DFT results

When B11 CuTi (averaged over orientations, single crystal with fully diffuse surfaces) is calculated with r2SCAN + a Boltzmann size-effect model (remark: not checked against measurements; its bulk resistivity comes from a calculation that missed its lab check), the thin-film resistivity at 295 K and 5 nm thickness is 31.0 μΩ cm, the thin-film resistivity at 295 K and 10 nm thickness is 25.1 μΩ cm, the thin-film resistivity at 295 K and 20 nm thickness is 22.2 μΩ cm and the thin-film resistivity at 295 K and 50 nm thickness is 20.5 μΩ cm.
When CsCl-type RhMg (averaged over orientations, single crystal with fully diffuse surfaces) is calculated with PBEsol + a Boltzmann size-effect model (remark: not checked against measurements; its bulk resistivity comes from a calculation that missed its lab check), the thin-film resistivity at 295 K and 5 nm thickness is 12.0 μΩ cm, the thin-film resistivity at 295 K and 10 nm thickness is 8.66 μΩ cm, the thin-film resistivity at 295 K and 20 nm thickness is 6.80 μΩ cm and the thin-film resistivity at 295 K and 50 nm thickness is 5.65 μΩ cm.